{"compound": "polar orthorhombic (space group No. 29) ZrO2 with Si on 6.25% of cation sites, the dopants arranged to fill adjacent cation planes normal to c in turn", "system": "stress-free, Zr30Si2O64 cell, uniform polarization reversal with the polar and spacer layers swapping roles", "method": "DFT-PBEsol", "remark": "the same calculation in r2SCAN+rVV10 missed its lab check; real films switch at far lower fields", "intrinsic coercive field from the path's steepest slope (forward) [MV/cm]": 2.2, "intrinsic coercive field from the path's steepest slope (backward) [MV/cm]": 7.1}
{"compound": "a-Ga-Zn-O (cation ratio Ga:Zn = 5:1)", "system": "O atom (bonded to 3 Ga; 3.63 Å from the defect) at interstitial H (charge -1; as a hydroxyl; nearest metals Ga at 2.6 Å, Zn at 2.7 Å, Ga at 3.1 Å, Ga at 3.2 Å and Ga at 3.3 Å)", "method": "DFT-r2SCAN", "remark": "not checked against measurements; a learned potential made the glass; metals trap two of the electrons, and in HSE06 such forms are almost never as stable as charge +1; includes a lasting rearrangement of the glass; without the cell's charged background, about 0.2 eV higher per unit of positive charge; with the core hole its sign may differ", "initial-state O 1s binding-energy shift (relative to its element's mean in the defect-free film) [eV]": 0.65, "initial-state O 1s binding-energy shift (relative to the same atom without the defect) [eV]": -0.01}
{"compound": "the aqueous oxidation of the Ga-P bond of Ga(OH)2(H2O)-PH2 (a cluster model of GaP) by HO2⁻", "system": "3 further explicit waters, etchant at 1 mol/L, multistep oxidation", "method": "ωB97M-V/SMD//B3LYP-D4", "remark": "this method missed its lab check; probably too high, as this functional overestimates saddles with a long O-O bond; includes the metal's uptake of water; the metal may hold too few waters", "Gibbs energy of the first transition state relative to the separated reactants (P-O forms and O-O breaks, 25 °C) [kJ/mol]": 60.6}
{"compound": "a-Ga-Zn-O (cation ratio Ga:Zn = 1:1)", "system": "Ga atom (bonded to 4 O; 3.30 Å from the defect) (the lower in coupling of 2 such) at an O vacancy (charge 0; the missing O was bonded to 1 Ga and 3 Zn; nearest metals Zn at 1.5 Å, Ga at 1.7 Å, Zn at 1.8 Å, Zn at 2.5 Å and Ga at 3.3 Å)", "method": "DFT-r2SCAN", "remark": "such values missed their lab check; a learned potential made the glass", "quadrupole coupling C_Q of ⁷¹Ga [MHz]": -20.0, "field-gradient asymmetry η": 0.32}
{"compound": "Ni(CO) adsorbed on Ni/Si-terminated NiSi(010) (axes b < a < c)", "method": "optB88-vdW//rev-vdW-DF2", "remark": "the same calculation in rev-vdW-DF2 missed its lab check", "formation energy (against Ni(s), CH4(g), H2O(g) and H2(g)) [eV]": 0.59}
{"compound": "gaseous RuOF4", "system": "name: tetrafluorooxoruthenium", "method": "PBE0-D3(BJ)//ωB97X-D3(BJ)", "remark": "not checked against measurements", "vertical ionization energy [eV]": 12.03, "adiabatic ionization energy [eV]": 11.84, "vertical electron affinity [eV]": 3.37}
{"compound": "gas-phase reaction Mg(iPr-amd)2 + NH3 → Mg(NH2)(iPr-amd) + HiPr-amd", "system": "iPr-amd: N,N'-diisopropylacetamidinato", "method": "transition-state theory on PBE0-D3(BJ)", "remark": "not checked against measurements; the saddle lies below the separated products; the reactants first form a complex; the barrier from the reactants' complex may be much higher", "log10 of the rate per molecule in s⁻¹ under 100 Pa of the co-reactant (200 °C)": -3.0, "log10 of the rate per molecule in s⁻¹ under 100 Pa of the co-reactant (300 °C)": -0.6, "log10 of the rate per molecule in s⁻¹ under 100 Pa of the co-reactant (400 °C)": 1.1}
{"compound": "2H-MoTe2", "space_group": "P63/mmc", "system": "Sn on Te's site", "method": "DD-RSH-CAM", "highest stable charge [e]": 0.00}
{"compound": "step in which adsorbed MoF6 and adsorbed Al react to give adsorbed MoF5 and adsorbed AlF on Mo(111)", "method": "rev-vdW-DF2", "remark": "further bonds break past the saddle", "Mo-F distance in the transition state (breaking bond) [Å]": 2.18, "F-Al distance in the transition state (forming bond) [Å]": 2.54, "magnitude of the transition state's imaginary frequency (rigid slab) [cm-1]": 62, "net Bader charge on the adsorbate in the transition state [e]": -1.04, "zero-point correction to the forward barrier [eV]": 0.02}
{"compound": "MoSi2", "space_group": "I4/mmm, No. 139", "system": "free-standing (001) slab, 0.78 nm thick,, 6 atomic layers, both faces Si-terminated and cut 1.29 Å above the next Mo layer, with 9.7 N atoms/nm² adsorbed in an ordered layer on the top face, 300 K, current along [110]", "method": "RPBE on rescaled r2SCAN geometries", "remark": "not checked against measurements", "ballistic conductance per width (Fermi level shifted by -0.2 eV) [G₀/nm]": 4.16, "ballistic conductance per width (Fermi level shifted by -0.1 eV) [G₀/nm]": 5.12, "ballistic conductance per width (Fermi level shifted by +0.1 eV) [G₀/nm]": 6.96, "ballistic conductance per width (Fermi level shifted by +0.2 eV) [G₀/nm]": 6.60}
{"compound": "Er-doped wurtzite AlN with Er on 16.7% of cation sites", "system": "stress-free, one quasi-random Al40Er8N48 cell, single domain", "method": "DFT-r2SCAN", "remark": "not checked against measurements", "elastic constant C11 [GPa]": 323, "elastic constant C12 [GPa]": 137, "elastic constant C13 [GPa]": 118, "elastic constant C33 [GPa]": 292, "elastic constant C44 [GPa]": 99}
{"compound": "NiAl", "space_group": "Pm-3m", "system": "free-standing 3.06 nm thick (111) film, 37 atomic layers, both faces Al-terminated, 300 K, current along [10-1]", "method": "RPBE on rescaled r2SCAN geometries", "remark": "not checked against measurements", "ballistic conductance per width [G₀/nm]": 28.6, "ballistic conductance per cross-sectional area [×10¹⁵ S/m²]": 0.711, "ratio to the bulk's ballistic conductance per area": 0.713, "ratio to the bulk's conductivity (at the same constant relaxation time)": 0.599}
{"compound": "gas-phase dissociative electron attachment e⁻ + SnEt2Cl → SnEtCl⁻ + C2H5", "method": "r2SCAN-D4//ωB97X-D3(BJ)", "remark": "not checked against measurements", "thermochemical threshold energy at 0 K [eV]": -0.16}
{"compound": "a-AlOF", "system": "ligand transfer F* + BCl3 → Cl* + BFCl2, which hands Cl to a top Al atom (originally bonded to 4 F and 2 O), 1.39 nm² cell", "method": "transition-state theory on r2SCAN+rVV10", "remark": "this method missed its lab check on barriers; a lower path may exist; much of the barrier may be the way back from a partly reacted state; one site of one small amorphous model; the barrier may be largely the molecule's release from another site; the starting site has a lower form", "log10 of the rate of crossing the barrier in s⁻¹ (from the gas at 1 Torr, per free site, 150 °C)": 2.2, "log10 of the rate of crossing the barrier in s⁻¹ (from the gas at 1 Torr, per free site, 250 °C)": 2.1, "log10 of the rate of crossing the barrier in s⁻¹ (from the gas at 1 Torr, per free site, 350 °C)": 2.0, "log10 of the rate constant of crossing the barrier in s⁻¹ (from the adsorbed state, 150 °C)": 7.7, "log10 of the rate constant of crossing the barrier in s⁻¹ (from the adsorbed state, 250 °C)": 8.8, "log10 of the rate constant of crossing the barrier in s⁻¹ (from the adsorbed state, 350 °C)": 9.6}
{"compound": "low-density amorphous structure of InGaZnO4 at 5.24 grams per cubic centimetre", "system": "O atom (bonded to 1 In, 1 Ga and 2 Zn; 3.28 Å from the defect) at an O vacancy (charge +2; the missing O was bonded to 1 Ga and 2 Zn; nearest metals Zn at 2.1 Å, Zn at 3.1 Å, Zn at 3.3 Å, Zn at 3.4 Å and In at 3.4 Å)", "method": "LAK on r2SCAN geometries", "remark": "such values missed their lab check; a learned potential made the glass; includes a lasting rearrangement of the glass", "quadrupole coupling C_Q of ¹⁷O [MHz]": 1.25}
{"compound": "Co-doped m-ZrO2 (P21/c), 9.38 cat% Co, with 4.69% compensating O vacancies", "system": "stress-free, one quasi-random Zr29Co3O61 cell", "method": "HSE06 on r2SCAN+rVV10 geometries", "remark": "not checked against measurements", "calculated band gap (counting any defect levels) [eV]": 4.12}